DFT results

r2SCAN+U gives LiMnRuO$_{4}$ (P3$_{1}$21, no. 152) a volume of 10.6 Å³/atom. r2SCAN+U gives NiPtGeO$_{5}$ (P-1, no. 2) a volume of 10.0 Å³/atom. DFT (r2SCAN) predicts that BaAuInO$_{4}$ (I4/mcm, no. 140) has a net moment of 0.00 μB/atom. r2SCAN+U+rVV10 predicts that NiSc$_{2}$SbO$_{6}$ (R3, no. 146) has a net moment of 0.00 μB/atom. PBEsol+DMFT at 600 K with a fixed double counting, paramagnetic gives YTiRh$_{2}$H$_{12}$ (R-3m, no. 166) (double counting: fixed, bands: pbesol, kelvin: 600) a paramagnet's gap by DMFT of 0.0 eV, a mass enhancement by DMFT of 1.30, an electronic heat capacity coefficient γ by DMFT, per formula unit of 9.1 mJ/(mol K²), a paramagnet's largest lasting local moment along one axis by DMFT of 0.30 μB and a largest instantaneous local moment along one axis by DMFT of 1.57 μB. r2SCAN+rVV10 gives In4As3P (P-43m) a net moment of 0.00 μB/atom. r2SCAN+rVV10 gives HfSn$_{2}$O$_{4}$ (P4$_{2}$/mbc, no. 135) a volume of 16.9 Å³/atom. DFT (r2SCAN) predicts that Pt$_{2}$FeAl (I4/mmm, no. 139) (remark: the crystal is unstable) has an energy given off on taking up solid S of 1.19 eV per S atom.